V12AuGa3 in Pmmm, orthorhombic, v_V^{0} center (site 3 of 5), calculated in a cell of 32 atoms by DFT-r2SCAN -> density of states within about 0.4 eV of the Fermi level 1.219 states/eV per atom
Ir3Zn7 in C2/m, monoclinic, (110) facet, 14.7 Å thick by DFT-PBEsol -> surface energy 1.74 J/m2
BaAg2GeS4 in I222, orthorhombic, (001) facet, 15.9 Å thick by HLE17 -> theoretical band gap 1.98 eV; vs expt.: bulk BaAg2GeS4 (tetragonal, I-42m): band gap 2.12 eV
VIn3O6 in R3, rhombohedral by MACE-MPA-0 (machine-learned potential) -> transverse speed of sound in a polycrystal 3.041 km/s, elastic Debye temperature 438.0 K
chalcopyrite ZnGeP2 in I-42d, Si substituting for Zn, 1 in 8 by DFT (LDA) -> theoretical widest gap near the Fermi level 0.359 eV, theoretical gap between filled and empty levels 0.000 eV; vs expt.: undoped ZnGeP2 (chalcopyrite, I-42d): band gap 2.2 eV (298 K)
MoVS4 in Cm, monoclinic, 2D slab, 1-layer slab by PBEsol+DMFT -> largest lasting moment of a d shell in the paramagnet 0.298 μB, largest instantaneous moment of a d shell 1.791 μB, mass enhancement of the quasiparticles 1.257
W2S2TeSe in Imm2, orthorhombic by DFT (LDA) (remark: doubtful: it includes the strain energy of another functional's geometry) -> energy of formation -0.61 eV/atom
Cu4Zn2SnGeSe8 in C2, monoclinic by DFT-HSE06 (remark: doubtful: it includes the strain energy of another functional's geometry) -> energy of mixing from Cu2ZnSnSe4 and Cu2ZnGeSe4 in the I-4 structure 3.831 meV/atom
SrO3 in Aea2, orthorhombic by LAK -> energy of formation -1.61 eV/atom
Hf3TiBi4 in Pmmn, sheet, 1 layer by MACE-MPA-0 (machine-learned potential) (remark: doubtful: it includes the strain energy of another functional's geometry) -> energy of formation -0.13 eV/atom
Co5NiCu in R3m, rhombohedral, (11-20) facet, 3.7 Å thick by DFT-PBEsol -> net moment 1.39 μB/atom
Li10ZnAgCu2 in C2, monoclinic by HSE12 -> theoretical band gap 0.00 eV
Fe8Co2Ni5Pt in Fmm2, close pair by EAM (force field) (remark: doubtful: it relaxed to a cell whose proportions differ from the given one's by over 8%) -> interaction energy of the pair (negative for attraction) 0.009 eV
Hf5CN4 in I4/mmm by r²SCAN+SOC -> density of states within about 0.2 eV of the Fermi level 0.265 states/eV per atom
Ba2Ge2As3P in C2, monoclinic by DFT-r2SCAN -> transverse speed of sound in a polycrystal 2.056 km/s, elastic Debye temperature 225.5 K
Ti3RhZn2 in P4mm, tetragonal, (110) facet, 8.8 Å thick by DFT-PBEsol -> density of states within about 0.2 eV of the Fermi level 1.040 states/eV per atom